Q: What does DFT-LDA give for the tetragonal CaGe3(101) surface in No. 139 (12.6 Å film) (remark: doubtful: it includes the strain energy of another functional's geometry)?
A: The surface energy is 0.8 J/m².

Q: What does EAM (force field) give for the monoclinic Fe4Pt2Pd3(100) surface in No. 12 (8.0 Å film)?
A: The surface energy is 2.3 J/m².